First-principles data

Calculations on HfIr2TiO8 (Pm) (at 8 GPa) with AM05 yield an electronic density of states near the Fermi level (within about 0.4 eV) of 0.309 states/eV per atom.

With revPBE, we obtain for MnFePtNi9 (P4mm) an electronic density of states near the Fermi level (within about 0.4 eV) of 1.107 states/eV per atom, a DOS spin polarization near EF of -41.72 % and a largest local magnetic moment (spin contribution) of 3.289 μ_B.

Calculations on CdPb3Cu2O6 (P4mm) with LDA yield an electronic density of states near the Fermi level (within about 0.4 eV) of 0.253 states/eV per atom.

Calculations on VSn3S7Se (P3m1) with LDA yield an electronic density of states near the Fermi level (within about 0.4 eV) of 0.245 states/eV per atom, a DOS spin polarization near EF of 67.04 % and a largest local magnetic moment (spin contribution) of 1.090 μ_B.